RhZr$_{2}$ [I4/mmm]
functional: DFT-r2SCAN
electrons per atom (filled shells, Zr 4d): 3.0
band centre from the Fermi level (filled shells, Zr 4d): -1.86 eV
electrons per atom (filled shells, Rh 4d): 8.3
band centre from the Fermi level (filled shells, Rh 4d): -3.03 eV